- dissociation of adsorbed Mo(CH2CHCHCH) into Mo* and CH2CHCHCH* on Mo(110): rev-vdW-DF2 d(Mo–C) at the transition state for the bond being cleaved 3.37 angstrom, absolute value of the transition-state imaginary frequency, frozen slab 59 1/cm, Bader charge on the adsorbate in the transition state (net) -1.33 e, ZPE correction to the forward barrier 0.05 eV